DFT results

r²SCAN+rVV10 gives triclinic BiBr11 [P-1, #2] a ΔE_f of -0.17 eV atom⁻¹.
r²SCAN gives cubic HfRuZn4 [F-43m, #216] a ΔE_f of -0.38 eV atom⁻¹.
r²SCAN+rVV10 predicts that orthorhombic HgNp2Cl7 [Cmmm, #65] has a ΔE_f of -1.99 eV atom⁻¹.
r²SCAN+rVV10 gives K2PmScSe4 [P2/m] a ΔE_f of -1.95 eV atom⁻¹.
r²SCAN predicts that hexagonal Y2Fe17N3 [P63/mmc, #194] has a ΔE_f of -0.27 eV atom⁻¹.
r²SCAN+rVV10 gives C10H16ClNO [P21] a ΔE_f of -0.24 eV atom⁻¹.
r²SCAN predicts that monoclinic Li3PaU2S6 [C2/m, #12] has a ΔE_f of -1.73 eV atom⁻¹.
r²SCAN gives Pd5PtCu6 [C2/m] a ΔE_f of -0.10 eV atom⁻¹.
r²SCAN+rVV10 predicts that monoclinic CaIn3Bi4 [C2/m, #12] has a ΔE_f of -0.18 eV atom⁻¹.
r²SCAN gives cubic ZrNi4Al [F-43m, #216] a ΔE_f of -0.47 eV atom⁻¹.
r²SCAN+U predicts that trigonal YNiPuO6 [P-31c, #163] has a ΔE_f of -2.51 eV atom⁻¹.
r²SCAN+rVV10 gives monoclinic CsTlZnI4 [P21/m, #11] a ΔE_f of -1.04 eV atom⁻¹.
r²SCAN predicts that hexagonal DyZnAl [P63/mmc, #194] has a ΔE_f of -0.51 eV atom⁻¹.
r²SCAN gives rhombohedral Sc3Rh4 [R-3, #148] a ΔE_f of -0.93 eV atom⁻¹.
r²SCAN gives rhombohedral Rb2Zr(IO3)6 [R-3, #148] a ΔE_f of -0.95 eV atom⁻¹.
r²SCAN predicts that MgCuAu6 [P4/mmm] has a ΔE_f of -0.21 eV atom⁻¹.
r²SCAN+rVV10 predicts that trigonal NaBiZnCl6 [P-31c, #163] has a ΔE_f of -1.49 eV atom⁻¹.
r²SCAN gives NbCuGa2 [P4/mmm] a ΔE_f of -0.32 eV atom⁻¹.
r²SCAN gives orthorhombic MgTi3N [Cmcm, #63] a ΔE_f of -0.77 eV atom⁻¹.
r²SCAN+U predicts that orthorhombic AgCr(SeO3)2 [Pna21, #33] has a ΔE_f of -1.22 eV atom⁻¹.
r²SCAN gives orthorhombic BaIn2Ga4 [Immm, #71] a ΔE_f of -0.33 eV atom⁻¹.
r²SCAN predicts that rhombohedral LaAuAl4Ge2 [R-3m, #166] has a ΔE_f of -0.55 eV atom⁻¹.
r²SCAN gives monoclinic KHC3O2 [P21/c, #14] a ΔE_f of -0.83 eV atom⁻¹.
r²SCAN predicts that BaAuZn2Al [Imm2] has a ΔE_f of -0.41 eV atom⁻¹.